Simulation summary

r²SCAN predicts that N at the Σ5 (001) twist GB in fcc Ir (one solute atom per 0.74 nm²) (remark: this method missed its lab check) has a segregation energy from an interstitial site in bulk Ir (negative if bound) (most stable site) of -0.86 eV.